{"compound": "delta-RbPbI₃", "method": "r2SCAN+rVV10", "cell volume per atom [Å^3/atom]": 42.3}